{"formula": "Ba2In2Ga", "sg": "C2/m", "xc": "r²SCAN", "elastic constant (C44) [GPa]": 25.4, "elastic constant (C55) [GPa]": 21.2, "elastic constant (C66) [GPa]": 12.5, "elastic constant (C15) [GPa]": -2.9, "elastic constant (C25) [GPa]": -0.7, "elastic constant (C35) [GPa]": -7.9}
{"formula": "KSbO2", "sg": "C2/c", "xc": "r²SCAN", "elastic constant (C46) [GPa]": -5.5}